Calculated properties

[r2SCAN] monoclinic Mg4GeS6 (space group Cc, monoclinic): E_above_hull = 60 meV/atom, cohesive energy Ec = 3.88 eV atom⁻¹, density = 2.47 g cm⁻³
[r2SCAN] Ca2Ni3Ga9 (space group C2/c): ⟨q_Bader⟩(Ca) = 1.29 e, ⟨q_Bader⟩(Ni) = -0.56 e, ⟨q_Bader⟩(Ga) = -0.10 e
[r2SCAN] Na3Li2NpO6 (space group C2/m): volume per atom = 11.3 Å3/atom
[r2SCAN] YNiP2 (space group I-4m2): EFG tensor eigenvalue Vzz for P = 6.91 ×10²¹ V/m², asymmetry parameter of the electric field gradient at P = 0.14
[r2SCAN shifted to the HSE06 gap] monoclinic In2AlCrSe6 (space group C2/c, monoclinic): n(589 nm) for E ⊥ bc = 3.18, n (E ∥ c, λ = 589 nm) = 3.41, refractive index along the b axis at 589 nm = 3.65
[r2SCAN] tetragonal Au2PdSn (space group P4/mmm, tetragonal): EFG tensor eigenvalue Vzz for Pd = -6.90 ×10²¹ V/m², asymmetry parameter of the electric field gradient at Pd = 0.00, abs(CQ) for Pd = 110 MHz, highest pure quadrupole resonance frequency of palladium = 33.0 MHz, EFG tensor eigenvalue Vzz for Sn = 4.56 ×10²¹ V/m², asymmetry parameter of the electric field gradient at Sn = 0.00
[r2SCAN+rVV10 shifted to the HSE06 gap] monoclinic C11H10Cl2N2 (space group Cc, monoclinic): direct absorption onset at α = 1 μm⁻¹ = 3.76 eV, calculated absorption onset energy minus bandgap = 0.01 eV, direct absorption onset at α = 10 μm⁻¹ = 3.79 eV, 589 nm absorption coefficient due to k-conserving transitions = 0.00 per μm, theoretical maximum power conversion efficiency of a 0.5 μm thick solar cell from direct absorption = 0.4 %
[r2SCAN] monoclinic TlVPS5 (space group C2/m, monoclinic): EFG tensor eigenvalue Vzz for P = -2.06 ×10²¹ V/m², asymmetry parameter of the electric field gradient at P = 0.62
[r2SCAN] monoclinic Cs2AmO2F4 (space group C2/m, monoclinic): mean Cs Bader volume = 34.0 Å^3, mean Am Bader volume = 14.1 Å^3, mean O Bader volume = 16.7 Å^3, mean F Bader volume = 16.4 Å^3
[r2SCAN] cubic Pt6Al2B (space group Fm-3m, cubic): 5d orbital population per Pt atom (occupied states) = 9.0, normalized first moment of the occupied Pt 5d projected density of states about EF = -4.35 eV, 3p orbital population per Al atom (occupied states) = 2.1, normalized first moment of the occupied Al 3p projected density of states about EF = -5.38 eV, 2p orbital population per B atom (occupied states) = 2.5, normalized first moment of the occupied B 2p projected density of states about EF = -7.04 eV
[r2SCAN] Y3Hf3CoTe2 (space group P-62m): small-sphere absorption in water over the 400–700 nm range = 14 μm²/μm³, small-sphere absorption in water over the 700–1350 nm range = 6.3 μm²/μm³
[r2SCAN] monoclinic Ca8PtAu2 (space group C2/m, monoclinic): small-sphere absorption in water over the 400–700 nm range = 58 μm²/μm³, small-sphere absorption in water over the 700–1350 nm range = 6.8 μm²/μm³
[r2SCAN+rVV10 shifted to the HSE06 gap] C16H12N2O2 (space group P21/c): refractive index n (λ → ∞) = 2.01, electronic contribution to the dielectric constant = 4.04, n(589 nm) = 2.20, long-wavelength Δn = 0.650, refractive-index anisotropy at 589 nm = 0.876, Vd = 4.6
[r2SCAN+rVV10] monoclinic Pd5Te8Se2 (space group Cm, monoclinic): mean Pd Bader volume = 17.8 Å^3, mean Te Bader volume = 27.0 Å^3, mean Se Bader volume = 23.8 Å^3
[r2SCAN] cubic Co5MnSe8 (space group F-43m, cubic): formation energy per atom = -0.41 eV atom⁻¹
[r2SCAN] tetragonal MnFe3Rh12 (space group P4/mmm, tetragonal): formation energy per atom = -0.14 eV atom⁻¹
[r2SCAN] tetragonal Na2Sc2Sb2O (space group I4/mmm, tetragonal): 2p orbital population per O atom (occupied states) = 5.0, normalized first moment of the occupied O 2p projected density of states about EF = -4.98 eV
[r2SCAN] rhombohedral Li2PdNpO6 (space group R3, rhombohedral): modulus of the Np atomic spin moment with SO coupling = 0.95 μ_B, total spin magnetic moment with spin-orbit coupling = 0.95 μB per formula unit
[r2SCAN+rVV10] Sr4GeAs4 (space group P42/nmc): energy offset between the first and second valence bands = 0.00 eV
[r2SCAN] tetragonal Cr2Ni9Al (space group P4/mmm, tetragonal): Cr–Ni nearest-neighbor distance = 2.49 Å, Ni–Al nearest-neighbor distance = 2.49 Å, first-neighbor distance r(Ni–Ni) = 2.49 Å
[r2SCAN+rVV10] Cs2TaSeBr5 (space group I4mm): E_above_hull = 0.0 meV/atom, cohesive energy Ec = 3.76 eV atom⁻¹, density = 5.06 g cm⁻³, energy of formation including the spin-orbit interaction = -1.531 eV atom⁻¹
[HSE06] tetragonal CoMnAlO4 (space group P4122, tetragonal): max abs(m) in Mn atomic spheres = 3.98 μ_B
[r2SCAN] LaPdSbO6 (space group P312): 5s orbital population per Sb atom (occupied states) = 0.7, barycentre of the filled part of the Sb 5s band referenced to the valence band edge Ev = -7.60 eV, 5p orbital population per Sb atom (occupied states) = 1.0, barycentre of the filled part of the Sb 5p band referenced to the valence band edge Ev = -4.50 eV, 2p orbital population per O atom (occupied states) = 4.9, barycentre of the filled part of the O 2p band referenced to the valence band edge Ev = -2.48 eV
[r2SCAN] trigonal Cu4Zn3Al2 (space group P-3m1, trigonal): imaginary part of the interband dielectric function at 3 eV = 18, imaginary part of the interband dielectric function at 5 eV = 5.3
[HSE06] orthorhombic InBr2F (space group Immm, orthorhombic): calculated direct band gap = 3.93 eV, calculated band-gap energy (incl. SOC) = 3.62 eV
[r2SCAN] hexagonal Zr4N3S (space group P63/mmc, hexagonal): volume per atom = 13.4 Å3/atom
[r2SCAN+rVV10 shifted to the HSE06 gap] orthorhombic Tl2CdBr3Cl (space group Immm, orthorhombic): a-axis refractive index at 589 nm = 2.10, refractive index along the b axis at 589 nm = 2.10, n (E ∥ c, λ = 589 nm) = 2.23
[r2SCAN] C15b ZrCu5: EFG tensor eigenvalue Vzz for Zr = 0.00 ×10²¹ V/m²
[r2SCAN] Y2CoPt4Ge3 (space group P-4m2): Pt–Ge nearest-neighbor distance = 2.39 Å, Co–Pt nearest-neighbor distance = 2.50 Å, Y–Pt nearest-neighbor distance = 3.18 Å
[r2SCAN] orthorhombic Mg3Se2S (space group Immm, orthorhombic): ⟨q_Bader⟩(Mg) = 1.70 e, ⟨q_Bader⟩(Se) = -1.68 e, ⟨q_Bader⟩(S) = -1.73 e
[r2SCAN with spin–orbit coupling] Na2BiSbO4 (space group C2): SOC-induced valence-band spin splitting = 65 meV, spin-splitting coefficient αVB = 0.45 eV Å, conduction-band spin splitting = 140 meV, conduction-band spin-splitting constant α = 0.96 eV Å
[r2SCAN] monoclinic Ca5Au2 (space group C2/c, monoclinic): formation energy per atom = -0.57 eV atom⁻¹